{"formula": "rhombohedral GaAl3PSb3", "sg": "R3m", "xc": "PET-OMat-S (machine-learned potential)", "lowest optical phonon frequency at Γ (imaginary shown as negative) [cm^-1]": 41.25}
{"formula": "Ti2GaC MAX phase", "sg": "P63/mmc", "case": "V substituting for Ti, 1 in 16", "xc": "LDA", "density of states within about 0.4 eV of the Fermi energy [states/eV per atom]": 0.398}
{"formula": "triclinic Pb2Sn2S3Te(100)", "sg": "P-1", "case": "20.7 Å slab", "xc": "r²SCAN", "remark": "doubtful: the cells may differ in a second way, such as a distortion that only some of them made, so their differences needn't come from the stated change", "electron affinity χ [eV]": 4.22}
{"formula": "monoclinic Al3B2P4As(010)", "sg": "Cm", "case": "7.1 Å slab", "xc": "HISS+SOC", "computed lowest direct band-gap energy E_dir [eV]": 2.055}
{"formula": "orthorhombic Sr2Rh3Sb4(001)", "sg": "Fmmm", "case": "13.3 Å slab", "xc": "HSE06", "computed E_gap [eV]": 0.00}
{"formula": "tetragonal Sr2Ag2In", "sg": "P4/mbm", "xc": "r²SCAN", "ΔEf [eV atom⁻¹]": -0.35}
{"formula": "Rb2Ga2As2O", "sg": "C2/m", "xc": "optB88-vdW", "remark": "doubtful", "hole effective mass mh* harmonically averaged over directions [mₑ]": 0.433}
{"formula": "monoclinic Hf2VSnSe8", "sg": "P2/m", "xc": "rVV10", "remark": "not the ground state; without LO-TO splitting", "highest optical phonon frequency at Γ [cm^-1]": 226}
{"formula": "orthorhombic lead dioxide", "sg": "Pnma", "case": "rhenium substituting for lead, substituted fraction x = 1/8", "xc": "WC", "density of states within about 0.4 eV of the Fermi energy [states/eV per atom]": 0.102}
{"formula": "tetragonal Ti3CuZn2(110)", "sg": "P4/mmm", "case": "3.9 Å slab", "xc": "PBEsol", "γ_surf [J/m2]": 1.90}
{"formula": "tetragonal ScNi2Cu4(101)", "sg": "I4/mmm", "case": "7.4 Å slab", "xc": "PET-OMat-S (machine-learned potential)", "γ_surf [J/m2]": 1.75}
{"formula": "monoclinic Y2Cu2O5(100)", "sg": "C2/m", "case": "11.5 Å slab", "xc": "r²SCAN+D3(BJ)", "work function Φ [eV]": 4.90}
{"formula": "monoclinic Hf5Zr2N2(010)", "sg": "C2/m", "case": "4.4 Å slab", "xc": "PET-OMat-S (machine-learned potential)", "γ_surf [J/m2]": 1.41}
{"formula": "tetragonal NbNi2Al3(110)", "sg": "P4/mmm", "case": "6.0 Å slab", "xc": "TM", "density of states within about 0.2 eV of the Fermi energy [states/eV per atom]": 0.652}
{"formula": "tetragonal SrCaIr2Si2", "sg": "P4mm", "case": "neutral missing calcium atom, 24-atom supercell, referenced to the pure elements", "xc": "r²SCAN", "defect formation energy [eV]": 2.24}
{"formula": "LaIr2SnSb", "sg": "Cmme", "case": "In substituting for Sn, 1 in 6", "xc": "PBEsol", "density of states within about 0.4 eV of the Fermi energy [states/eV per atom]": 0.623}
{"formula": "LaIr2B2N", "sg": "I4/mmm", "xc": "r²SCAN", "unit-cell edge length a [Å]": 3.894, "lattice parameter c [Å]": 10.13}
{"formula": "Ti2CoGa", "sg": "P4/mmm", "case": "(110) surface, 5.9 Å film", "xc": "r²SCAN+rVV10", "work function Φ [eV]": 4.22}
{"formula": "Au12CuIn3", "sg": "Amm2", "case": "neutral N interstitial, 32-atom cell", "xc": "vdW-DF3-opt1", "density of states within about 0.4 eV of the Fermi energy [states/eV per atom]": 0.310}
{"formula": "trigonal Al6P2AsSb3", "sg": "P3m1", "case": "neutral missing phosphorus atom (site 2 of 2), 48-atom supercell, referenced to the pure elements", "xc": "HSE06", "remark": "doubtful: it includes the strain energy of another functional's geometry", "defect formation energy [eV]": 4.09}
{"formula": "orthorhombic Hg3Zn3S4Se2", "sg": "Pmm2", "case": "antimony substituting for sulfur (site 1 of 4), substituted fraction x = 1/8", "xc": "PBEsol", "remark": "doubtful", "total spin moment per cell [μB]": 0.476, "maximum spin magnetic moment on a single atom [μB]": 0.097}
{"formula": "monoclinic Ti5Nb5Mo2", "sg": "C2/m", "case": "neutral missing titanium atom (next to 3 Mo, 8 Nb and 3 Ti), 36-atom supercell, referenced to the pure elements", "xc": "r²SCAN+D3(BJ)-ATM", "defect formation energy [eV]": 2.42}
{"formula": "ScInSnF6", "sg": "P3", "case": "sheet, 1 layer", "xc": "r²SCAN+rVV10", "remark": "doubtful", "computed E_gap [eV]": 4.30}
{"formula": "AlMgZnSbO6", "sg": "R3", "xc": "TASK", "conduction-band effective mass [mₑ]": 0.40}
{"formula": "A15 Nb3Ge", "sg": "Pm-3n", "case": "Sc substituting for Ge, 1 in 8", "xc": "PBEsol", "ΔE_sub [eV]": 1.56}
{"formula": "monoclinic NbCrS5", "sg": "P2_1/m", "case": "freestanding sheet, 2L", "xc": "rVV10", "net magnetic moment μ [μB per atom]": 0.36}
{"formula": "orthorhombic MoVSe4", "sg": "Pmma", "case": "bismuth substituting for selenium (next to 1 Mo and 2 V), substituted fraction x = 1/16", "xc": "rVV10", "ΔE_sub [eV]": 1.64}
{"formula": "CaCuAs", "sg": "P-6m2", "case": "(11-20) surface, 10.2 Å film", "xc": "HSE06", "remark": "doubtful", "computed lowest direct band-gap energy E_dir [eV]": 0.381}
{"formula": "tetragonal U2Ni2In(100)", "sg": "P4/mbm", "case": "7.4 Å slab", "xc": "r²SCAN", "remark": "doubtful: the cell isn't fully relaxed", "density of states within about 0.2 eV of the Fermi energy [states/eV per atom]": 1.120, "spin polarization near the Fermi level [%]": 43.43, "maximum spin magnetic moment on a single atom [μB]": 2.568}
{"formula": "cubic MgZrIrIn(110)", "sg": "F-43m", "case": "9.3 Å slab", "xc": "r²SCAN", "γ_surf [J/m2]": 1.57}
{"formula": "Al4PAs3", "sg": "P3m1", "case": "(11-20) surface, 7.9 Å film", "xc": "LDA", "IP [eV]": 5.70}
{"formula": "HgTlCl", "sg": "P4/nmm", "case": "(100) surface, 8.7 Å film", "xc": "PBEsol", "IP [eV]": 5.17}